DFT results

Pb2Rh3Se2 (R-3m, no. 166) / DFT (r2SCAN) / states at the Fermi level per eV per atom of its element (Rh 4d): 0.59 / states at the Fermi level per eV per atom of its element (Pb 6s): 0.15 / states at the Fermi level per eV per atom of its element (Pb 6p): 0.10 / states at the Fermi level per eV per atom of its element (Se 4p): 0.24
Ag2Cl8NaRh (P-1, no. 2) / r²SCAN+rVV10 / electron effective mass: 5.30 m_e